* clean Ru(0001) surface, reaction Hf(NMe2)4 → Hf(NMe2)3* + NMe2* (Hf(NMe2)4 = tetrakis(dimethylamido)hafnium) at a full inhibitor layer of butanethiol (bound by BuSH → C4H9S* + ½ H2; 5.7 per nm²), at a gas pressure of 10 Pa, in a 1.57 nm² simulation cell: transition-state theory on rev-vdW-DF2//r2SCAN+rVV10 (remark: not checked against measurements; a surface atom is drawn up, over an unknown barrier; from a constrained structure, not a true saddle; the final products' energy is unknown; with estimated vibrations) base-10 logarithm of the per-site net rate in s⁻¹ at 150 °C, assuming no competing reactions -88.2, base-10 logarithm of the per-site net rate in s⁻¹ at 250 °C, assuming no competing reactions -72.6, base-10 logarithm of the per-site net rate in s⁻¹ at 350 °C, assuming no competing reactions -62.0
* amorphous SiO2 with 4.1 OH/nm², reaction OH* + phenol → OPh* + H2O, at a gas pressure of 10 Pa, in a 1.45 nm² simulation cell: transition-state theory on ωB97M-V//r2SCAN+rVV10 (remark: r2SCAN+rVV10 missed its lab check on sticking probabilities; one patch of a glass that a learned potential made; the adsorbed and transition states count from slightly different forms of the surface; the slab has a lower form) base-10 logarithm of the per-site net rate in s⁻¹ at 150 °C, assuming no competing reactions -5.4, base-10 logarithm of the per-site net rate in s⁻¹ at 250 °C, assuming no competing reactions -4.5, base-10 logarithm of the per-site net rate in s⁻¹ at 350 °C, assuming no competing reactions -3.9, base-10 logarithm of the per-site net rate in s⁻¹ at 450 °C, assuming no competing reactions -3.4
* amorphous Al2O3 with 7.2 OH per nm², reaction O-H* + Mo(NtBu)2(NMe2)2 → O-Mo(NtBu)2(NMe2)* + HNMe2 (Mo(NtBu)2(NMe2)2 = bis(tert-butylimido)bis(dimethylamido)molybdenum) at a full inhibitor layer of ethanol (bound by EtOH + OH* → C2H5O* + H2O; 5.4 per nm²), 1.11 nm² cell, gas at 10 Pa: transition-state theory on ωB97M-V//r2SCAN+rVV10 (remark: not checked against measurements; a surface atom is drawn up, over an unknown barrier; an unconfirmed saddle; crowded by its periodic images; one patch of a glass that a learned potential made; the separated products may be too high; the slab has a lower form; with estimated vibrations) base-10 logarithm of the per-site net rate in s⁻¹ at 150 °C, assuming no competing reactions -26.7, base-10 logarithm of the per-site net rate in s⁻¹ at 250 °C, assuming no competing reactions -22.7, base-10 logarithm of the per-site net rate in s⁻¹ at 350 °C, assuming no competing reactions -19.9
* bare W(110), reaction Hf(MeCp)2Me(OMe) → C14H19HfO* + H* (by C-H scission; Hf(MeCp)2Me(OMe) = methoxo(methyl)bis(methylcyclopentadienyl)hafnium) at a full inhibitor layer of butanethiol (bound by BuSH → C4H9* + S* + ½ H2; 2.7 per nm²), 1.48 nm² cell, gas at 10 Pa: transition-state theory on optB88-vdW//r2SCAN+rVV10 (remark: not checked against measurements; assumes that the H is carried off; with estimated vibrations) base-10 logarithm of the per-site net rate in s⁻¹ at 150 °C, assuming no competing reactions -4.0, base-10 logarithm of the per-site net rate in s⁻¹ at 250 °C, assuming no competing reactions -4.1, base-10 logarithm of the per-site net rate in s⁻¹ at 350 °C, assuming no competing reactions -4.1